RbMnVBr6 in P312
functional: r²SCAN
E_form: -1.48 eV/atom

Mg2CoCu3O6 in Pm
functional: HSE
remark: doubtful
computed electronic band gap: 0.56 eV

antiperovskite Ni3InN, Zn_In defect, 1 in 8
functional: r²SCAN
energy of substitution: -0.14 eV

Cs2TcBr6 in Fm-3m
functional: r²SCAN+SOC
computed electronic band gap: 0.00 eV

chalcopyrite MgSiP2, Ge_P defect, 1 in 20
functional: r²SCAN+D3(BJ)-ATM
remark: doubtful: it includes the strain energy of another functional's geometry
energy of substitution: 2.07 eV

(010) Ni3AgSn3 surface in Cm, 4.1 Å film
functional: HISS
density of states within about 0.2 eV of the Fermi energy: 0.440 states/eV per atom

Mg2CdN2 in I4/mmm
functional: r²SCAN+rVV10
density of states within about 0.2 eV of the Fermi energy: 0.158 states/eV per atom

CdHg7S4Se4 in Pm, Cu_Hg defect (site 4 of 7), 1 in 14
functional: WC
computed highest occupied to lowest unoccupied eigenvalue gap: 0.000 eV